Simulation summary

Q: What does rev-vdW-DF2 give for trigonal PdReSe4 (P3m1, no. 156) (at 0.5 GPa)?
A: The net spin moment is 0.16 μ_B/atom.

Task: estimate the PBEsol result for orthorhombic FePtNi2 (Pmm2, no. 25).
Answer: net spin moment 1.19 μ_B/atom

Q: What does r2SCAN give for NiAs-type CrSb (P63/mmc) (+1% uniaxial strain along [11-20])?
A: The net spin moment is 1.54 μ_B/atom.

Task: estimate the PBEsol result for MgCu3O4 (P-43m) (at 12 GPa).
Answer: net spin moment 0.00 μ_B/atom